Computed values

Crystal & System & Theory & Remark & Result \\
\hline
amorphous InGaZnO4 of low density (4.75 g/cm³) & O atom (neighbours Ga at 1.85 Å (which has 4 O), In at 2.20 Å (4 O), In at 2.22 Å (5 O), In at 2.32 Å (4 O); 2.76 Å from the defect) at an O vacancy holding one H (charge 0; as H on metal; the missing O was bonded to 1 In, 1 Ga and 1 Zn; nearest metals In at 1.7 Å, Zn at 2.2 Å, Zn at 3.2 Å, In at 3.4 Å and Ga at 3.4 Å) & r2SCAN meta-GGA & a learned potential made the glass; this form is never the stable one in HSE06 & s-like net spin within the atom's PAW radius 0.006 electrons; p spin population ρ_p inside the atom's PAW sphere 0.043 electrons \\
Cl-covered Ge(111) & reaction H2(g) + Cl* → H* + HCl(g) (exchange with a surface group; the two bonds swap partners) at a surface Ge atom, 1.25 nm² cell & RPBE//r2SCAN+rVV10 & not checked against measurements & adsorption energy before reaction (negative if bound) 0.01 eV; reaction energy with both reactants and products at infinite separation 0.26 eV; energy change from separated reactants to products still adsorbed on the surface 0.29 eV; desorption energy of the volatile product -0.03 eV \\
nitrogen incorporated in place of oxygen in an amorphous In-Zn-O network (In-to-Zn ratio of 1 to 1) & Q = 0, N coordination: 1 × Zn at 1.95 Å, 2 × In at 2.12, 2.15 Å & r2SCAN meta-GGA & a learned potential made the glass & QTAIM charge of that N atom -1.13 e \\
H-decorated O vacancy near the interface of amorphous Al2O3 on amorphous InGaZnO4 & at a depth of 1.5 Å in amorphous InGaZnO4 from interface 1 & r2SCAN meta-GGA & one site in one model; the passivant doesn't stay bonded at the defect; this method missed its lab check & O–H interatomic distance, q = +3 0.994 Å; harmonic O-H bond-stretching frequency, q = +3 3109 1/cm; O-H stretch wavenumber with anharmonic correction, charge +3 2711 1/cm; harmonic O–D stretching frequency, charge state +3 2264 1/cm; anharmonic O-D stretch wavenumber at charge state +3 2059 1/cm \\
monoclinic HfO2 & substitutional arsenic impurity at the oxygen site, O sublattice position coordinated by 4 Hf atoms, mean separation 2.20 Å, total spin magnetization 0 μB (charge state +5), 1 μB (charge state +4), metastable state of the +5 defect & r2SCAN meta-GGA & it has rearranged away from the named sites; one charge is never the lowest (negative U); an unsure charge correction; such values missed their lab check & luminescence band width at 0 K for capture of an electron by the defect with charge +5 0.56 eV \\
the gas-phase reaction GeCl3(NSi2H6) → GeCl3 + NSi2H6 & NSi2H6: disilylamido & a collision-limit estimate on ωB97M(2)//PBE0-D3(BJ) & not checked against measurements & log10 of an upper bound on the high-pressure rate constant in s⁻¹ at 200 °C -22.8; log10 of an upper bound on the high-pressure rate constant in s⁻¹ at 300 °C -15.3; log10 of an upper bound on the high-pressure rate constant in s⁻¹ at 400 °C -10.1 \\
the Σ53 (6-41)[11-2] symmetric tilt grain boundary in CsCl-type RhAl & - & GGA-PBEsol & not checked against measurements & σ_GB (grain boundary energy) 1.650 J m⁻² \\
amorphous SiO2 with 4.1×10¹⁴ OH/cm² & MoO2Cl2 adsorbed on a full inhibitor layer of pyridine (bound by pyridine → pyridine*; 2.1 per nm²), 1.45 nm² periodic slab model & transition-state theory on rev-vdW-DF2//r2SCAN+rVV10 & not checked against measurements; one patch of a glass that a learned potential made; the slab has a lower form; with estimated vibrations & Arrhenius E_des for intact molecular desorption at 400 °C 0.82 eV; log10 of the molecular desorption rate constant in s⁻¹ at 250 °C 9.4; log10 of the molecular desorption rate constant in s⁻¹ at 400 °C 11.2; log10 of the molecular desorption rate constant in s⁻¹ at 550 °C 12.3 \\